{"formula": "non-crystalline In–Ga–Zn oxide with [In]:[Ga]:[Zn] = 2:3:1", "case": "O atom (neighbours Ga at 1.84 Å (which has 4 O), Ga at 1.95 Å (4 O), In at 2.12 Å (6 O); 2.35 Å from the defect) at interstitial H (charge -1; as H on metal; nearest metals Zn at 1.6 Å, Ga at 1.7 Å, Ga at 3.2 Å, Ga at 3.5 Å and Zn at 3.6 Å)", "xc": "HSE06 on r2SCAN geometries", "remark": "such values missed their lab check; a learned potential made the glass; usually not the lowest form at this charge", "quadrupole coupling C_Q of ¹⁷O [MHz]": 6.28, "field-gradient asymmetry η": 0.46}